pyrite-type ZnSe2, uniaxial [110] strain of -3%, laterally clamped | DFT (PBEsol) | conduction-band effective mass: 0.48 mₑ